Simulation summary

tetragonal barium titanate (P4mm), substitutional Er on the Ti site (ErTi) / r²SCAN (remark: the perfect host is probably unstable at 0 K) / Bader charge of the Er atom in charge state +1: 2.14 e / Bader charge of the Er atom in charge state -1: 2.13 e